Calculated properties

With LDA, we obtain for the (001) face of pyrite CuS2 (11.4 Å thick layer) a work function of 5.24 eV.
With r²SCAN, we obtain for a sheet of Pb3Si2C3 (remark: doubtful) a work function of 4.19 eV.
With GGA-PBE, we obtain for the (110) face of tetragonal HfTaC2 (P4/mmm, #123) (6.8 Å thick layer) a work function of 3.17 eV.
Calculations on a (110) surface slab of ScInN2 (parent-cubic {100} orientation, thickness of about 9 Å, with replacement of the outermost scandium by gallium) with GGA-PBE (remark: doubtful) yield a work function of 4.56 eV.
Calculations on a (010) surface slab of WMo (film thickness ~9 Å, {110}-oriented with respect to the parent cubic axes) with GGA-PBE yield a work function of 4.70 eV.
With r²SCAN, we obtain for a (010) surface slab of CrAs (thickness: approx. 7 Å) a work function of 5.05 eV.
Calculations on a (100) surface slab of ReCoB (approximately 8 Å thick, with Pd on the outermost Co sites) with GGA-PBE yield a work function of 5.18 eV.
Calculations on the (001) face of tetragonal K2PdF4 (I4/mmm, #139) (19.2 Å thick layer) with revPBE yield a work function of 3.11 eV.
With GGA-PBE, we obtain for the (010) face of monoclinic Pb6SSe5 (C2/m, #12) (6.6 Å thick layer) a work function of 4.39 eV.
With PBE+D3, we obtain for the (001) surface of LiAg2 (P2/m) (13.5 Å film) a work function of 3.43 eV.
Calculations on the (001) face of HfGa2-type TiAl2 (6.0 Å thick layer) with GGA-PBE yield a work function of 3.99 eV.
Calculations on the (0001) face of hexagonal InAl3 (P63/mmc, #194) (5.1 Å thick layer) with GGA-PBE yield a work function of 4.02 eV.
With GGA-PBE, we obtain for a (110) surface slab of CoSi (approximately 10 Å thick, with Ir on the outermost Co sites) a work function of 4.45 eV.
Calculations on the (110) face of Heusler LuCu2In (4.6 Å thick layer) with GGA-PBE yield a work function of 3.72 eV.
With GGA-PBE, we obtain for the (11-20) face of rhombohedral InGa2Al2Sb5 (R3m, #160) (6.6 Å thick layer) (remark: doubtful) a work function of 4.68 eV.
With vdW-DF-cx, we obtain for a (100) film of VReSi4 (about 8 Å thick ({001} on the underlying tetragonal axes), with Ge for the outermost Si) a work function of 4.42 eV.
With GGA-PBEsol, we obtain for the (010) face of orthorhombic NiAl3 (Pnma, #62) (11.1 Å thick layer) a work function of 3.88 eV.
With LDA, we obtain for the (11-20) face of trigonal TaSiC2 (P3m1, #156) (4.8 Å thick layer) a work function of 4.38 eV.
With LDA, we obtain for a sheet of ScGe2SbSe5 (P3m1) (2 layers) (remark: doubtful) a work function of 4.32 eV.
With GGA-PBE, we obtain for the (11-20) surface of WTiC2 (R-3m) (9.1 Å film) a work function of 4.22 eV.
Calculations on the (110) surface of rock-salt ScS (Fm-3m) (5.5 Å film) with r²SCAN yield a work function of 2.74 eV.
Calculations on the (010) face of monoclinic PtNiGe2 (P21/m, #11) (3.6 Å thick layer) with GGA-PBE yield a work function of 4.88 eV.
Calculations on the (010) face of orthorhombic CoFe (Cmmm, #65) (8.0 Å thick layer) with GGA-PBE yield a work function of 4.03 eV.
Calculations on the (001) face of MnP-type NiSi (11.3 Å thick layer) with RPBE yield a work function of 4.19 eV. As measured, NiSi (Pnma) has a work function of 4.82 eV.